[PBEsol on HSE06 geometries] SiO2/Si(001), Si dangling bond (backed by two Si and one O) (charge 0; spin moment 1 μB; 1.3 Å into the Si from the interface; nearest its centre are Si at 0.0 Å, O at 1.6 Å and Si at 2.3 Å) in a stack (remark: atoms' shifts narrowly missed their lab check; one small model of the interface): initial-state O 1s binding energy shift due to the defect, for a single atom 3.8 Å from the defect centre = 0.00 eV, initial-state Si 2p binding energy shift due to the defect, for a single atom 3.9 Å from the defect centre = 0.00 eV, initial-state O 1s binding energy shift due to the defect, for a single atom 3.9 Å from the defect centre = 0.00 eV, initial-state O 1s binding energy shift due to the defect, for a single atom 4.1 Å from the defect centre = 0.03 eV, defect-induced Si 2p BE shift without final-state effects (mean of 3 atoms 4.3 Å from the defect center) = 0.01 eV
[PBEsol on HSE06 geometries] amorphous HfO2 on amorphous InGaZnO4, Hf on Ga's site with added H (charge +2; 2.3 Å into the amorphous InGaZnO4 from the interface; nearest its centre are O at 1.1 Å, H at 1.4 Å and Hf at 1.4 Å) in a stack (remark: atoms' shifts narrowly missed their lab check; one small model of the interface; includes a wider rearrangement of the stack): initial-state O 1s binding energy shift due to the defect, for a single atom 3.6 Å from the defect centre = 0.45 eV, initial-state O 1s binding energy shift due to the defect, for a single atom 3.7 Å from the defect centre = 0.35 eV, initial-state O 1s binding energy shift due to the defect, for a single atom 3.8 Å from the defect centre = 0.27 eV, initial-state Hf 4f binding energy shift due to the defect, for a single atom 3.8 Å from the defect centre = 0.16 eV, initial-state Ga 2p binding energy shift due to the defect, for a single atom 4.4 Å from the defect centre = 0.43 eV
[PBEsol on HSE06 geometries] amorphous SiO2 on amorphous InGaZnO4 (model 2), O vacancy with added 2 F (charge 0; 1.8 Å into the amorphous SiO2 from the interface; nearest its centre are F at 1.0 Å, Si at 1.6 Å and F at 1.8 Å) in a stack (remark: atoms' shifts narrowly missed their lab check; one small model of the interface): initial-state O 1s binding energy shift due to the defect, for a single atom 2.6 Å from the defect centre = -0.46 eV, initial-state Si 2p binding energy shift due to the defect, for a single atom 2.9 Å from the defect centre = 0.16 eV, initial-state O 1s binding energy shift due to the defect, for a single atom 2.9 Å from the defect centre = 0.27 eV, initial-state O 1s binding energy shift due to the defect, for a single atom 3.0 Å from the defect centre = 0.27 eV, initial-state Si 2p binding energy shift due to the defect, for a single atom 3.1 Å from the defect centre = 0.02 eV, initial-state O 1s binding energy shift due to the defect, for a single atom 3.2 Å from the defect centre = -0.16 eV
[PBEsol on HSE06 geometries] Al2O3/Si(001), O vacancy with added 2 H (charge +2; 1.0 Å into the amorphous Al2O3 from the interface; nearest its centre are H at 1.3 Å, O at 1.4 Å and O at 1.8 Å) in a stack (remark: atoms' shifts narrowly missed their lab check; one small model of the interface; includes a wider rearrangement of the stack; the passivant doesn't stay bonded at the defect): initial-state O 1s binding energy shift due to the defect, for a single atom 3.6 Å from the defect centre = 0.01 eV, initial-state O 1s binding energy shift due to the defect, for a single atom 3.8 Å from the defect centre = 0.92 eV, initial-state Al 2p binding energy shift due to the defect, for a single atom 4.0 Å from the defect centre = 0.86 eV, initial-state O 1s binding energy shift due to the defect, for a single atom 4.1 Å from the defect centre = 2.07 eV, initial-state Al 2p binding energy shift due to the defect, for a single atom 5.3 Å from the defect centre = 0.53 eV, initial-state Al 2p binding energy shift due to the defect, for a single atom 5.4 Å from the defect centre = 1.69 eV
[PBEsol on HSE06 geometries] polar-oriented GaN with SiO2 overlayers, O vacancy (charge +2; 2.5 Å into the amorphous SiO2 from the interface at the Ga face (0001) of GaN; nearest its centre are Si at 2.1 Å, O at 2.3 Å and O at 2.4 Å) in a stack (remark: atoms' shifts narrowly missed their lab check; one small model of the interface; a bond of the stack has broken; this charge may be bound only by the small cell): defect-induced ΔEB(O 1s) (initial state, one atom 2.7 Å from the defect center, lower of 2 distinct values there) = 0.92 eV, defect-induced ΔEB(O 1s) (initial state, one atom 2.7 Å from the defect center, higher of 2 distinct values there) = 2.19 eV, initial-state O 1s binding energy shift due to the defect, for a single atom 3.0 Å from the defect centre = 1.01 eV, initial-state Si 2p binding energy shift due to the defect, for a single atom 3.4 Å from the defect centre = 1.20 eV, initial-state O 1s binding energy shift due to the defect, for a single atom 3.5 Å from the defect centre = 0.80 eV, initial-state Si 2p binding energy shift due to the defect, for a single atom 3.5 Å from the defect centre = 1.02 eV
[PBEsol on HSE06 geometries] orthorhombic Hf0.5Zr0.5O2(100) on amorphous SiO2, O vacancy with added 2 F (charge +2; 0.3 Å into the orthorhombic Hf0.5Zr0.5O2 from the interface; nearest its centre are F at 1.3 Å, Hf at 1.3 Å and O at 1.7 Å) in a stack (remark: atoms' shifts narrowly missed their lab check; one small model of the interface; the alloy is an ordered stand-in; the defect has rebonded away from its first site): initial-state O 1s binding energy shift due to the defect, for a single atom 3.8 Å from the defect centre = 0.35 eV, initial-state O 1s binding energy shift due to the defect, for a single atom 3.9 Å from the defect centre = 0.46 eV, initial-state O 1s binding energy shift due to the defect, for a single atom 4.1 Å from the defect centre = 0.47 eV, initial-state Zr 3d binding energy shift due to the defect, for a single atom 4.3 Å from the defect centre = 0.81 eV, initial-state O 1s binding energy shift due to the defect, for a single atom 4.4 Å from the defect centre = 0.56 eV, defect-induced ΔEB(O 1s) (initial state, one atom 5.1 Å from the defect center, lower of 2 distinct values there) = 0.35 eV
[PBEsol on HSE06 geometries] Hf0.5Zr0.5O2/SiO2/Si(001), O vacancy (charge 0; 0.8 Å into the amorphous SiO2 from the SiO2/Hf0.5Zr0.5O2 interface nearest the channel's lower face; nearest its centre are O at 0.8 Å, Si at 2.1 Å and Hf at 2.2 Å) in a stack (remark: atoms' shifts narrowly missed their lab check; one small model of the interface; atoms move off their sites): initial-state O 1s binding energy shift due to the defect, for a single atom 0.8 Å from the defect centre = -0.96 eV, initial-state Si 2p binding energy shift due to the defect, for a single atom 2.1 Å from the defect centre = -0.99 eV, initial-state Hf 4f binding energy shift due to the defect, for a single atom 2.2 Å from the defect centre = -0.37 eV, initial-state Zr 3d binding energy shift due to the defect, for a single atom 2.6 Å from the defect centre = -0.01 eV, initial-state O 1s binding energy shift due to the defect, for a single atom 2.6 Å from the defect centre = 0.21 eV, initial-state O 1s binding energy shift due to the defect, for a single atom 2.7 Å from the defect centre = 0.29 eV
[PBEsol on r²SCAN geometries] Mo(110)/a-Al2O3/Mo(110) (+6.2 O/nm²), C on O's site (0.9 Å outside the electrode's outer plane; nearest its centre are C at 0.0 Å, Al at 1.9 Å and Mo at 2.0 Å) in a stack (remark: atoms' shifts narrowly missed their lab check; one small model of the interface; the stack has a lower, rebuilt form; includes a wider rearrangement of the stack; atoms move off their sites): defect-induced ΔEB(O 1s) (initial state, one atom 3.0 Å from the defect center, higher of 2 distinct values there) = 0.13 eV, defect-induced ΔEB(O 1s) (initial state, one atom 3.2 Å from the defect center, lower of 2 distinct values there) = -0.34 eV, defect-induced ΔEB(O 1s) (initial state, one atom 3.2 Å from the defect center, higher of 2 distinct values there) = 0.20 eV, initial-state Mo 3d binding energy shift due to the defect, for a single atom 3.2 Å from the defect centre = 0.00 eV, initial-state O 1s binding energy shift due to the defect, for a single atom 3.4 Å from the defect centre = -0.09 eV, initial-state O 1s binding energy shift due to the defect, for a single atom 3.6 Å from the defect centre = -0.11 eV
[PBEsol on HSE06 geometries] amorphous HfO2 on amorphous InGaZn4O7, O vacancy (charge 0; 0.6 Å into the amorphous InGaZn4O7 from the interface; nearest its centre are Ga at 1.5 Å, Hf at 2.0 Å and Zn at 2.0 Å) in a stack (remark: atoms' shifts narrowly missed their lab check; one small model of the interface): mean initial-state O 1s core-level shift (CLS) in binding energy due to the defect for 2 atoms at 3.0 Å from its centre (lower in value of 2 inequivalent sets there) = -0.26 eV, initial-state ΔBE(O 1s) due to the defect (avg. of 2 atoms, higher ΔBE of 2 site types 3.0 Å from defect center) = 0.04 eV, initial-state Zn 2p binding energy shift due to the defect, for a single atom 3.1 Å from the defect centre = 0.12 eV, defect-induced ΔEB(O 1s) (initial state, one atom 3.2 Å from the defect center, lower of 2 distinct values there) = -0.04 eV, defect-induced ΔEB(O 1s) (initial state, one atom 3.2 Å from the defect center, higher of 2 distinct values there) = 0.06 eV, initial-state Hf 4f binding energy shift due to the defect, for a single atom 3.5 Å from the defect centre = 0.00 eV
[PBEsol on HSE06 geometries] amorphous SiO2 with an amorphous HfO2 overlayer, interstitial H (charge -1; 0.4 Å into the amorphous SiO2 from the interface; nearest its centre are H at 0.0 Å, Si at 1.4 Å and O at 2.4 Å) in a stack (remark: atoms' shifts narrowly missed their lab check; one small model of the interface; includes a wider rearrangement of the stack): initial-state O 1s binding energy shift due to the defect, for a single atom 3.2 Å from the defect centre = -0.14 eV, defect-induced ΔEB(Si 2p) (initial state, one atom 3.3 Å from the defect center, lower of 2 distinct values there) = -0.41 eV, defect-induced ΔEB(Si 2p) (initial state, one atom 3.3 Å from the defect center, higher of 2 distinct values there) = -0.12 eV, initial-state Hf 4f binding energy shift due to the defect, for a single atom 3.6 Å from the defect centre = -0.21 eV
[PBEsol on HSE06 geometries] HfO2/SiO2/Si0.75Ge0.25(001) (channel strained to Si), Si dangling bond (backed by one Ge, one O and one Si) with added O (charge -1; 0.3 Å into the amorphous SiO2 from the Si0.75Ge0.25/SiO2 interface at the channel's upper face; nearest its centre are O at 0.8 Å, Si at 0.8 Å and O at 2.0 Å) in a stack (remark: atoms' shifts narrowly missed their lab check; one small model of the interface; the alloy is an ordered stand-in): initial-state O 1s binding energy shift due to the defect, for a single atom 3.8 Å from the defect centre = -0.32 eV, initial-state Si 2p binding energy shift due to the defect, for a single atom 3.8 Å from the defect centre = -0.85 eV, initial-state O 1s binding energy shift due to the defect, for a single atom 4.0 Å from the defect centre = -0.61 eV, initial-state Si 2p binding energy shift due to the defect, for a single atom 4.0 Å from the defect centre = -0.20 eV, initial-state Ge 2p binding energy shift due to the defect, for a single atom 4.3 Å from the defect centre = -0.10 eV, initial-state Ge 2p binding energy shift due to the defect, for a single atom 4.4 Å from the defect centre = -0.09 eV
[PBEsol on HSE06 geometries] orthorhombic-phase (100) Hf0.5Zr0.5O2 on top of a-Al2O3, interstitial O (charge 0; 4.1 Å into the amorphous Al2O3 from the interface; nearest its centre are O at 0.0 Å, O at 1.4 Å and Al at 1.8 Å) in a stack (remark: atoms' shifts narrowly missed their lab check; one small model of the interface; the alloy is an ordered stand-in; a lower structure may be missing): defect-induced ΔEB(O 1s) (initial state, one atom 2.7 Å from the defect center, lower of 2 distinct values there) = 0.13 eV, defect-induced ΔEB(O 1s) (initial state, one atom 2.7 Å from the defect center, higher of 2 distinct values there) = 0.34 eV, initial-state Al 2p binding energy shift due to the defect, for a single atom 2.7 Å from the defect centre = 0.27 eV, initial-state O 1s binding energy shift due to the defect, for a single atom 2.8 Å from the defect centre = 0.02 eV, initial-state O 1s binding energy shift due to the defect, for a single atom 2.9 Å from the defect centre = -0.11 eV, initial-state Al 2p binding energy shift due to the defect, for a single atom 2.9 Å from the defect centre = -0.04 eV